Simulation summary

[r2SCAN+rVV10] bare ruthenium(0001), (cyclopentadienyl)tris(dimethylamido)hafnium adsorbed on a full inhibitor layer of aniline (bound by aniline → C6H6N* + ½ H2; 1.9 per nm²), less one molecule per cell,, 1.57 nm² supercell: minimum N(molecule)–Ru(surface) distance = 2.21 Å, minimum Hf(molecule)–Ru(surface) distance = 2.99 Å, h(Hf) of the precursor above the uppermost heavy atom of the unperturbed layer = 0.5 Å, total Bader charge of the adsorbed molecule = 0.03 e